compound & space group & theory & remark & E_f [eV/atom] \\
\hline
Zn4Mg2Se5Te & No. 156 & r2SCAN & - & -0.98 \\
InMg2 & No. 139 & PET-MAD-S 1.6 (machine-learned potential) & - & -0.10 \\
Hg3Sb2AsP3 & No. 8 & vdW-DF3-opt2 & doubtful: it includes the strain energy of another functional's geometry & 0.11 \\
In2AgCuS4 & No. 82 & PBEsol & - & -0.47 \\
RuTa2Ti2 & No. 139 & r2SCAN & - & -0.28 \\
Be2Li3NaS4 & No. 8 & PBEsol & - & -1.17 \\
ZnCd4S3Se2 & No. 160 & PET-OMAD-S (machine-learned potential) & - & -0.62 \\
Rb2PdF6 & P-3m1 & PBEsol & - & -2.13 \\
Ca2PdCuP2 & P-6m2 & AM05 & - & -0.94 \\
Hg3SSe2 & No. 9 & r2SCAN & - & -0.24 \\
PtHfS2Se2 & No. 156 & MS2 & doubtful: it includes the strain energy of another functional's geometry & -0.93 \\
Ir6Ge2Si & P-6 & MACE-MPA-0 (machine-learned potential) & - & -0.08 \\
HgAg2SiS2Se2 & No. 42 & PBEsol & - & -0.29 \\
AuMo2C & No. 166 & WC & doubtful: it includes the strain energy of another functional's geometry & -0.03 \\
Pt4Si5Ge3 & No. 215 & SevenNet-l3i5 (machine-learned potential) & - & -0.41 \\
GaInSSe2 & No. 9 & vdW-DF3-opt1 & - & -0.60 \\